r2SCAN+SOC gives the (110) surface of NbRuRhAl (space group P4mm) (4.2 Å film) a density of states within about 0.2 eV of the Fermi energy of 0.668 states/eV per atom.

r2SCAN+D3(BJ) gives the (11-20) surface of Zr4AsN2S (space group P-6m2) (8.4 Å film) a density of states within about 0.2 eV of the Fermi energy of 0.465 states/eV per atom.

r2SCAN meta-GGA predicts that the (110) facet of Ru4VSc3 (space group P4/mmm) (film 4.4 angstroms in thickness) has a density of states within about 0.2 eV of the Fermi energy of 0.677 states/eV per atom.

r2SCAN+SOC gives the (0001) facet of Mo2VTi2 (space group R-3m) (film 4.5 angstroms in thickness) a density of states within about 0.2 eV of the Fermi energy of 1.008 states/eV per atom.

HSE06 hybrid DFT gives the (110) facet of AlAuTa2 (space group P4mm) (film 6.0 angstroms in thickness) (remark: doubtful) a density of states within about 0.2 eV of the Fermi energy of 0.481 states/eV per atom.

r2SCAN+rVV10 predicts that the (110) facet of HfTe4 (space group P4/mcc) (film 13.8 angstroms in thickness) has a density of states within about 0.2 eV of the Fermi energy of 0.178 states/eV per atom.

DFT (PBEsol) predicts that the (110) facet of ZnCuAuRh (space group F-43m) (film 6.4 angstroms in thickness) has a density of states within about 0.2 eV of the Fermi energy of 0.502 states/eV per atom.

r2SCAN+SOC predicts that the (100) facet of Rh3YP (space group I4mm) (film 5.9 angstroms in thickness) has a density of states within about 0.2 eV of the Fermi energy of 0.578 states/eV per atom.

r2SCAN+rVV10 predicts that the (110) facet of Mn3V2Ta (space group P4/mmm) (film 8.2 angstroms in thickness) (remark: doubtful) has a density of states within about 0.2 eV of the Fermi energy of 0.645 states/eV per atom, a spin polarization around the Fermi energy of -21.87 % and a highest spin moment of any atom of 3.256 Bohr magnetons.

HISS gives the (101) facet of V5S4 (space group I4/m) (film 8.8 angstroms in thickness) a density of states within about 0.2 eV of the Fermi energy of 0.287 states/eV per atom.

HSE06 hybrid DFT gives Al3GaN3Sb (space group P3m1) a density of states within about 0.2 eV of the Fermi energy of 0.107 states/eV per atom.

DFT (PBEsol) gives the (110) facet of Cs3Te2Se2 (space group P-1) (film 4.4 angstroms in thickness) a density of states within about 0.2 eV of the Fermi energy of 1.559 states/eV per atom.

DFT (PBEsol) gives the (110) surface of TiAuZn2 (space group F-43m) (11.0 Å film) a density of states within about 0.2 eV of the Fermi energy of 0.489 states/eV per atom.

DFT (PBEsol) gives the (100) facet of NiCo2W (space group I4/mmm) (film 9.0 angstroms in thickness) a density of states within about 0.2 eV of the Fermi energy of 1.420 states/eV per atom.

HSE06 hybrid DFT gives the (110) surface of Ti5Ru4Rh (space group P4/mmm) (6.5 Å film) a density of states within about 0.2 eV of the Fermi energy of 0.520 states/eV per atom.

DFT (PBEsol) gives a (010) film of Zr2O (roughly 8 angstroms thick) a density of states within about 0.2 eV of the Fermi energy of 1.206 states/eV per atom.

r2SCAN+D3(BJ)-ATM predicts that the (100) facet of AlCa2F8 (space group C2/m) (film 4.4 angstroms in thickness) (remark: doubtful: the average over energy may be far from the value at the Fermi level itself, and can even change the other way) has a density of states within about 0.2 eV of the Fermi energy of 0.533 states/eV per atom.

HISS gives InPt2Gd (space group P63/mmc) a density of states within about 0.2 eV of the Fermi energy of 0.418 states/eV per atom, a spin polarization around the Fermi energy of 6.43 % and a highest spin moment of any atom of 7.128 Bohr magnetons.

DFT (PBEsol) gives the (001) surface of Ca4Sn2N (space group I41/amd) (7.2 Å film) (remark: doubtful) a density of states within about 0.2 eV of the Fermi energy of 0.645 states/eV per atom.

EV93 predicts that Al4AgYGe2 (space group R-3m) has a density of states within about 0.2 eV of the Fermi energy of 0.200 states/eV per atom.

SG4 gives a (110) film of Ga2Pd2PtRh (film thickness ~7 Å, plane indexed on the ordered lattice, In replacing the outermost Ga atoms) a density of states within about 0.2 eV of the Fermi energy of 0.666 states/eV per atom.

DFT (PBEsol) gives NiPd (space group C2/m) a density of states within about 0.2 eV of the Fermi energy of 1.532 states/eV per atom, an average Fermi velocity of 2.353 10⁵ m/s, a spin polarization around the Fermi energy of -77.10 % and a highest spin moment of any atom of 0.784 Bohr magnetons.

DFT (PBEsol) predicts that RhRuNbSc (space group F-43m) has a density of states within about 0.2 eV of the Fermi energy of 0.803 states/eV per atom, an average Fermi velocity of 3.267 10⁵ m/s, a modulus of rigidity (Hill average) of 43.20 GPa, a Young's modulus E in the Hill approximation of 120.9 GPa, an elastic tensor component C11 of 229.6 GPa and an elastic tensor component C12 of 187.2 GPa.

r2SCAN meta-GGA gives the (10-10) facet of PdScY (space group P-62m) (film 12.2 angstroms in thickness) a density of states within about 0.2 eV of the Fermi energy of 1.181 states/eV per atom.

r2SCAN meta-GGA gives the (110) facet of PtRhMnMg (space group F-43m) (film 6.5 angstroms in thickness) a density of states within about 0.2 eV of the Fermi energy of 0.578 states/eV per atom, a spin polarization around the Fermi energy of 25.53 % and a highest spin moment of any atom of 4.093 Bohr magnetons.

vdW-DF3-opt2 predicts that Al2GaPAs2 (space group Immm) has a density of states within about 0.2 eV of the Fermi energy of 0.427 states/eV per atom.

DFT (PBEsol) gives the (100) facet of B19 AuTi (space group Pmma) (film 9.2 angstroms in thickness) a density of states within about 0.2 eV of the Fermi energy of 1.207 states/eV per atom, a spin polarization around the Fermi energy of -5.07 % and a highest spin moment of any atom of 0.750 Bohr magnetons.

GAM gives Au2Zn3 (space group P-3m1) a density of states within about 0.2 eV of the Fermi energy of 0.316 states/eV per atom.

r2SCAN meta-GGA predicts that the (100) surface of CaY2O2 (space group I4/mmm) (5.8 Å film) (remark: doubtful) has a density of states within about 0.2 eV of the Fermi energy of 0.483 states/eV per atom.

HSE06 hybrid DFT gives the (110) surface of CaY2Cu (space group P4/mmm) (7.4 Å film) a density of states within about 0.2 eV of the Fermi energy of 0.635 states/eV per atom.

r2SCAN meta-GGA gives the (101) facet of Al3ZnRu2 (space group P4/mmm) (film 8.7 angstroms in thickness) a density of states within about 0.2 eV of the Fermi energy of 0.358 states/eV per atom.

r2SCAN meta-GGA gives Ga2Ni2ScLa (space group P-3m1) a density of states within about 0.2 eV of the Fermi energy of 0.831 states/eV per atom.